Calculated properties

* amorphous oxide of In and Ga in the atomic ratio 1:2, Ga atom (bonded to 4 O; 3.84 Å from the defect) at an O vacancy holding one H (charge -1; as H on metal; the missing O was bonded to 1 In and 2 Ga; nearest metals Ga at 1.8 Å, In at 2.1 Å, Ga at 2.4 Å, In at 3.0 Å and Ga at 3.6 Å): LAK on r²SCAN geometries (remark: such values missed their lab check; a learned potential made the glass; it may ionize in a larger cell; metals trap two of the electrons, and in HSE06 such forms are almost never as stable as charge +1) quadrupole coupling C_Q of ⁷¹Ga -16.3 MHz